First-principles data

At the HSE06 level, CoZr2Si2 in C2/m, no. 12 shows a volume of 15.7 Å³ per atom.
At the BEEF-vdW level, Al3GaN3P in Amm2, no. 38 (10 GPa) shows a volume of 12.3 Å³ per atom.
According to PBEsol, Ag3Pt in P6_3/mmc, no. 194 has a volume of 16.1 Å³ per atom.
At the optPBE-vdW level, GaSc2N3 in P2/m, no. 10 shows a volume of 11.1 Å³ per atom.
At the PET-OMat-S (machine-learned potential) level, RhAgIr2Ba2B4 in C222, no. 21 shows a volume of 18.2 Å³ per atom.
According to LDA, GeTa3C3Sn in Amm2, no. 38 has a volume of 16.1 Å³ per atom.
According to TM, Cs2TeCl4I2 in I4/mmm, no. 139 (4.5 GPa) has a volume of 29.9 Å³ per atom.
According to PBEsol, Mg2CaEuSr2 in I4/mmm, no. 139 (remark: not the ground state) has a volume of 37.2 Å³ per atom.
According to MACE-MPA-0 (machine-learned potential), LaOH in R-3m has a volume of 15.7 Å³ per atom.
At the PET-MAD-S 1.6 (machine-learned potential) level, Sr4Te3 in R-3m, no. 166 (ε_[11-20] = +2%, uniaxial) shows a volume of 42.3 Å³ per atom.
According to PBEsol, SnMg6O8 in Fm-3m, no. 225 has a volume of 10.4 Å³ per atom.
According to GAM, SnGe4Se6 in C2/m, no. 12 has a volume of 30.0 Å³ per atom.